{"compound": "reaction Rh(EtCp)(cod)* → Rh(cyclo[CH2CH2CHCHCH2CHCHCH])(EtCp)* + H* on Rh(111) precovered with 1.3 (EtCp) per nm²", "system": "1.57 nm² cell, cod: 1,5-cyclooctadiene", "method": "harmonic transition-state theory on rev-vdW-DF2", "remark": "this method missed its lab check on clean surfaces' barriers; any barrier to entering the layer is left out; may be too fast, as any rise to the separated fragments isn't counted", "log10 of the reaction probability per collision from the gas (300 °C, if the layer doesn't block it)": 0.0}
{"compound": "surface reaction Mo((CH3)3CN)2Cl2(a) → Mo((CH3)3CN)Cl2(a) + (CH3)3CN(a) on Mo(110) with a preadsorbed Zn density of 14.3 nm⁻²", "system": "in-plane cell area 1.75 nm²", "method": "harmonic transition-state theory on r2SCAN+rVV10//rev-vdW-DF2", "remark": "the same calculation in rev-vdW-DF2 missed its lab check on clean surfaces' barriers; the barrier may be far too high, as the top wasn't joined to the reactant; no saddle, as the path falls straight to the products; may be too fast, as any rise to the separated fragments isn't counted", "log10 of the reaction probability per collision from the gas (300 °C)": 0.0}
{"compound": "elementary step HCOOH* ⟶ HCOO* + H* on a Ru(0001) surface precovered with trimethylenemethane, C(CH2)3, at 2.9 nm⁻²", "system": "1.02 nm² cell, tmm: trimethylenemethane", "method": "harmonic transition-state theory on r2SCAN+rVV10//rev-vdW-DF2", "remark": "the same calculation in rev-vdW-DF2 missed its lab check on clean surfaces' barriers; the barrier may be too high, as the path starts above the reactants' lowest state; any barrier to entering the layer is left out", "log10 of the reaction probability per collision from the gas (300 °C, if the layer doesn't block it)": -0.8}